Computed values

crystal; space group; case; method; remark; result
thermal ALD of Ir on Ir(211) from Ir(EtCp)(chd), then O2, then H2; -; doses: 10 Pa for 2 s then 100 Pa for 10 s then 100 Pa for 10 s, with 5 s purges, chd: 1,3-cyclohexadiene; a mean-field microkinetic model on RPBE//rev-vdW-DF2 (worse than guessing on published processes); "this model missed its lab check; every site acts as a step edge in the model; the precursor already loosens a ligand as it lands; the model has no sink for the precursor's carbon, so any that stays limits growth; no sign that the precursor is stable"; top of the ALD temperature window over a 50 to 400 °C sweep 125 °C
Ti at the coincidence interface of Ir(111) with Ta-terminated WC-type TaN(0001); -; one solute atom per 1.02 nm², matched at 16:13 surface cells, rotated by 13.9°, TaN strained by 2.7% and 2.7%; r2SCAN; "this method missed its lab check; an idealized interface, with no sites tried inside the TaN; the host has moments that may be an artifact; the conductor would break within itself first"; "effect of solute on work of separation, per solute atom, Rice-Wang (positive = cohesion-enhancing, negative = embrittling), Ir-side fracture surface carrying the solute -0.41 eV; change in work of separation per unit area (solute on the Ir fracture surface) -0.06 J m⁻²"
the reaction Hf(CH3O)(MeCp)2(CH3)* → Hf(cyclo[C(CH2)CHCHCHCH])(CH3O)(MeCp)(CH3)* + H* on Si-terminated HfSi(210) (axes b < c < a); -; -; harmonic transition-state theory on r2SCAN+rVV10//rev-vdW-DF2; "the same calculation in rev-vdW-DF2 missed its lab check on barriers; an adsorbate's ring lies on the surface, and has nearly left its metal"; base-10 logarithm of the per-site reverse rate constant in s⁻¹ at 300 °C and unit coverages 4.2
low-density a-InGaZnO4 (ρ = 5.24 g/cm³); -; "O atom (bonded to 2 In and 2 Zn; 3.17 Å from the defect) at an O vacancy with one H 2.1 Å away (charge -1; as H on metal; the missing O was bonded to 2 Ga and 1 Zn; the metals nearest to the vacant site are Ga at 1.4 Å, Ga at 1.4 Å, Zn at 1.9 Å, Ga at 3.8 Å and In at 3.8 Å)"; r2SCAN; "not checked against measurements; a learned potential made the glass; metals trap two of the electrons, and in HSE06 such forms are almost never as stable as charge +1; without the cell's charged background, about 0.2 eV higher per unit of positive charge; with the core hole its sign may differ"; "O 1s binding energy shift in the initial-state approximation, relative to the O mean in the pristine film -0.08 eV; O 1s binding energy shift in the initial-state approximation, relative to the same atom without the defect -0.08 eV"
amorphous indium-gallium oxide (1:1 In:Ga); -; "Ga atom (bonded to 4 O; 3.07 Å from the defect) at an O vacancy (charge +2; the missing O was bonded to 2 In and 1 Ga; nearest metals In at 1.9 Å, In at 2.3 Å, Ga at 2.6 Å, Ga at 3.1 Å and In at 3.2 Å)"; r2SCAN; "not checked against measurements; a learned potential made the glass; without the cell's charged background, about 0.2 eV higher per unit of positive charge; with the core hole its sign may differ"; "Ga 1s binding energy shift in the initial-state approximation, relative to the Ga mean in the pristine film -0.08 eV; Ga 1s binding energy shift in the initial-state approximation, relative to the same atom without the defect 0.02 eV"
Ti2AlC; P6_3/mmc, no. 194; Au interstitial (Au_i); r2SCAN; -; "Au Bader charge -2.96 e; μ(Au) 0 μB; V_rel 15.4 Å3; shortest Au-Al interatomic distance 2.35 Å; shortest Au-Ti interatomic distance 2.87 Å"
zinc-blende GaAs; F-43m; interstitial Mo, in the lowest form on its migration path; HSE06; the same calculation in r2SCAN missed its lab check; Ω_rel at q = 0 6.2 Å3
silicon-germanium bond oxidation by an aqueous etchant of H2O2 plus HF in the SiH(GeH3)(OH)-GeH3 cluster used to model SiGe; -; nonconcerted oxidation, 3 additional explicit H₂O, 1 M preformed etchant complex; LC-ωPBE-D3(BJ)/SMD//B3LYP-D4; this method missed its lab check; "ΔG(separated reactants → reactant complex) at 25 °C 15.6 kJ/mol; relative Gibbs free energy of TS1 (Si-O bond forming and 5 H transfers, 25 °C, separated reactants set to zero) 61.5 kJ/mol; Gibbs free energy of the intermediate (adduct) relative to the separated reactants at 25 °C 43.7 kJ/mol; Gibbs free energy of TS2 relative to separated reactants (Ge–O formation, Si–Ge cleavage, O–O cleavage and 3 H transfers, 25 °C) 105.7 kJ/mol; Gibbs free energy of the product complex relative to the separated reactants at 25 °C -446.2 kJ/mol"